[r²SCAN+rVV10 with HSE06 band edges] Pm-3m NiAl(110)/Fm-3m PbF2(110) interface (remark: this method failed a lab check: a barrier's change between two metals on one substrate): electron barrier = 1.48 eV
[r²SCAN with HSE06 band edges] InAs(001) with an Au overlayer (remark: this method failed a lab check: a barrier's change between two contacts on one III–V crystal; this method failed a lab check: a barrier's change between two nitrides or other such compounds on Si or Ge): electron barrier = -0.33 eV
[r²SCAN with hybrid band edges] Ti0.8La0.2O1.9/4H-SiC (remark: a learned potential made the glass; this method failed a lab check: barrier for electrons): electron barrier = -0.439 eV
[r²SCAN with HSE06 band edges] W on Cd2SeTe(001) (remark: this method failed a lab check: a barrier's change between two contacts on one III–V crystal; this method failed a lab check: a barrier's change between two nitrides or other such compounds on Si or Ge): electron barrier = 0.40 eV
[r²SCAN with HSE06 band edges] InAlP2(110) with a Gd overlayer (remark: this method failed a lab check: a barrier's change between two contacts on one III–V crystal; this method failed a lab check: a barrier's change between two nitrides or other such compounds on Si or Ge; 4f levels left out): electron barrier = 0.79 eV, hole barrier = 1.44 eV
[r²SCAN+rVV10 with HSE06 band edges] monolayer BiOI supported on Re(0001) (remark: this method failed a lab check: a barrier's change between two contacts, against spectra): electron barrier = -0.721 eV
[r²SCAN+rVV10 with HSE06 band edges] I4/mcm Ta2B(101)/C2/c Bi2Se3O10(110) interface (remark: this method failed a lab check: a barrier's change between two metals on one substrate): electron barrier = 2.05 eV
[r²SCAN+rVV10 with HSE06 band edges] P42/nmc Nb4O5(100)/R-3 Ba2BiSbO6(11-20) interface (remark: this method failed a lab check: a barrier's change between two metals on one substrate): electron barrier = 0.30 eV
[r²SCAN with HSE06 band edges] InAlP2(001) with a Sn overlayer (remark: this method failed a lab check: a barrier's change between two contacts on one III–V crystal; this method failed a lab check: a barrier's change between two nitrides or other such compounds on Si or Ge): electron barrier = 0.83 eV
[r²SCAN+rVV10 with HSE06 band edges] Fm-3m Rh(100)/I23 Bi12GeO20(100) interface (remark: this method failed a lab check: a barrier's change between two metals on one substrate): electron barrier = 0.92 eV
[r²SCAN+rVV10 with HSE06 band edges] I4/m Nb21S8(110)/C2/m As2Te3(201) interface (remark: this method failed a lab check: a barrier's change between two metals on one substrate): electron barrier = 0.34 eV, hole barrier = 0.24 eV
[r²SCAN+rVV10 with HSE06 band edges] P63/mmc CuS(0001)/Fm-3m Rb2Se(111) interface (remark: this method failed a lab check: a barrier's change between two metals on one substrate): electron barrier = 2.29 eV, hole barrier = 0.34 eV